Mg₂PAs₃ (No. 36) was studied in r2SCAN (remark: doubtful), where its direction-averaged optical dielectric constant equals 9.805 and its mean long-wavelength refractive index equals 3.131.